First-principles data

crystal  symmetry  system  method  result
wurtzite CdTe  P63mc  -  DFT (PBEsol)  softest optical mode frequency at q = 0 (negative if unstable) 26.14 1/cm
Li2SnF6  P-31m  +1% uniaxial strain along [11-20], other dimensions held  DFT (PBE)  softest optical mode frequency at q = 0 (negative if unstable) 164.1 1/cm; orientationally averaged electronic relative permittivity ε_r,∞ 2.240; zero-frequency electronic refractive index (directional average) 1.497
GeSSe  -  atomically thin sheet  DFT (PBE)  softest optical mode frequency at q = 0 (negative if unstable) 122.8 1/cm
A15 V3Ir  #223  -  DFT (PBE)  softest optical mode frequency at q = 0 (negative if unstable) 132.6 1/cm
ordered AlSb0.25As0.75  #215  -  GFN1-xTB (tight binding)  softest optical mode frequency at q = 0 (negative if unstable) 10.64 1/cm
SnOSe  #198  -  DFT (PBEsol)  softest optical mode frequency at q = 0 (negative if unstable) 87.42 1/cm
ordered W0.25Mo0.75N  #187  -  MACE-MPA-0 (machine-learned potential)  softest optical mode frequency at q = 0 (negative if unstable) 102.9 1/cm
Li4Au2PbSn  #160  -  MACE-MPA-0 (machine-learned potential)  softest optical mode frequency at q = 0 (negative if unstable) 33.37 1/cm
Be2ZnBr6  #21  -  SevenNet-l3i5 (machine-learned potential)  softest optical mode frequency at q = 0 (negative if unstable) -39.09 1/cm
ZrCo3B2  #191  -  PET-OMAD-S (machine-learned potential)  softest optical mode frequency at q = 0 (negative if unstable) 141.4 1/cm
InAuSe  #123  -  SevenNet-l3i5 (machine-learned potential)  softest optical mode frequency at q = 0 (negative if unstable) -29.62 1/cm
4H-Ag  #194  +1.5% uniaxial strain along [1-100]  MACE-MPA-0 (machine-learned potential)  softest optical mode frequency at q = 0 (negative if unstable) 44.95 1/cm